ωB97X-D3(BJ) predicts that gaseous HfOCl (name: chlorooxohafnium) has a hafnium–oxygen distance of 1.736 Å, a hafnium–chlorine distance of 2.355 Å and an angle Cl-Hf-O of 113 deg. B3LYP-D4/C-PCM gives the first intermediate species in the splitting of the Hf–O linkage of Hf(OH)₂F–OHf(OH)₃ (a molecular cluster model of HfO₂) by H₃PO₄ attack in water (3 further explicit waters, etchant at 1 mol/L, a path on which the metal first binds the new group; at this point: with the bond whole and a new group other than water on the metal) a d(Hf–O) for the bond to the leaving group of 2.138 Å.